When a surface Pt atom (bonded to 9 Pt, and to C of the adsorbate; 0.2 Å above the adsorbate-free surface's top heavy atom; one of 3 alike) beside the adsorbed product of the step Ru(dmbd)(CO)3 → C9H9O3Ru* + H* (Ru(dmbd)(CO)3 dissociates at a C-H bond of one of the diene's methyls; dmbd = 2,3-dimethylbutadiene) on adsorbate-free Pt(111) (coverage 0.94 per nm²) is calculated with RPBE ΔSCF on r²SCAN+rVV10 geometries (remark: its lab check passed, but had no case like this; the program warned about the relaxation's electronic state; the product may have lower forms), the EB(Pt 4f7/2) (EF = 0, calibrated to one experimental line) is 71.56 eV and the binding energy offset of the platinum 4f7/2 photoemission peak from the substrate's own peak is 0.49 eV.